First-principles data

the (11-20) SrLaAg2Ge2 surface [#164] (4.5 Å thick film) was studied in HSE06 hybrid DFT (remark: doubtful: it includes the strain energy of another functional's geometry), where its surface energy σ equals 0.92 J m-2. Within r2SCAN meta-GGA, the (1 0 0) SrPtAgGa2 surface [#129] (4.4 Å thick film) is found to have a theoretical band-gap energy of 0.00 eV. La4N2Se3 [#15] was studied in HSE06 hybrid DFT, where its theoretical largest energy gap near the Fermi level equals 2.402 eV and its theoretical ε(lowest unoccupied) − ε(highest occupied) equals 2.402 eV. Within r2SCAN+SOC, the (1 0 0) La2Cu2Ga surface [#71] (8.6 Å thick film) (remark: doubtful: it includes the strain energy of another functional's geometry) is found to have a surface energy σ of 1.01 J m-2. S-site Br (site 2 of 2) in Cd3Zn3S2Se4 [#8] (1-in-6 replacement) was studied in DFT (PBEsol), where its theoretical largest energy gap near the Fermi level equals 0.849 eV and its theoretical ε(lowest unoccupied) − ε(highest occupied) equals 0.000 eV. Within PET-OMAD-S (machine-learned potential), Ti4Ru5Si [#123] is found to have a minimum optical phonon frequency ω_min at the Γ point (imaginary modes negative) of 68.96 1/cm. Within SevenNet-l3i5 (machine-learned potential), the (1 0 0) Ca2MgPd2 surface [#71] (6.5 Å thick film) is found to have a surface energy σ of 0.69 J m-2. The neutral Rh self-interstitial in HgRhF6 [#148] (calculated in a cell of 32 atoms) was studied in r2SCAN meta-GGA, where its theoretical largest energy gap near the Fermi level equals 1.178 eV and its theoretical ε(lowest unoccupied) − ε(highest occupied) equals 0.000 eV. Within DFT (PBEsol), neutral antisite Zn on the Cd sublattice (site 1 of 2) in ordered Cd0.75Zn0.25O [#65] (vs. pure elements, 32 atoms/cell) is found to have a formation energy of -0.41 eV. Within PET-OMAD-S (machine-learned potential), La4Zr3TiSi4 [I-42m] is found to have a volume of 23.4 A^3/atom. Within mBJ, Na2AgP [Cmcm] is found to have a theoretical largest energy gap near the Fermi level of 1.576 eV and a theoretical ε(lowest unoccupied) − ε(highest occupied) of 1.576 eV. The (101) surface of Ca5Zn4Ga [P4/mmm] (10.6 Å film) was studied in SG4, where its D(E) averaged from about 0.2 eV below to about 0.2 eV above EF equals 0.575 states/eV per atom. Within DFT-LDA, the (1 0 1) IrNi4 surface [#87] (9.0 Å thick film) (remark: doubtful: it includes the strain energy of another functional's geometry) is found to have a surface energy σ of 3.32 J m-2. Within DFT (PBEsol), the (11-20) SrGaSiH surface [#156] (8.3 Å thick film) is found to have a conduction band minimum below the vacuum level of 3.55 eV. Within r2SCAN+SOC, AuAsTe4 [#12] (remark: doubtful: it includes the strain energy of another functional's geometry) is found to have a ΔHf of 0.02 eV per atom. Within vdW-DF3-opt2, Pb substituting for Zr (site 3 of 3) in ZrNbCN [P3m1] (1 in 12) (remark: doubtful: it includes the strain energy of another functional's geometry) is found to have a substitution energy E_sub of 6.71 eV.